Simulation summary

At the r²SCAN+D3(BJ) level, Bi5Sb3Se12 in Pm shows a calculated direct gap Eg,dir of 1.181 eV.
According to MACE-MPA-0 (machine-learned potential), Nb4VC5 in No. 166 (+2% biaxial strain in the (11-20) plane, other dimensions held) has a strain-induced change in total energy of 19.18 meV atom⁻¹ and a mean biaxial stress (tension positive) of 13.33 GPa.
According to PBE+D3(BJ), CdSiN2 in No. 160 (on the lattice of ZnSiN2) has a calculated direct gap Eg,dir of 0.190 eV.
At the PW91 level, EuNaInHg in No. 129 shows a maximum atom-resolved spin moment of 6.783 μ_B.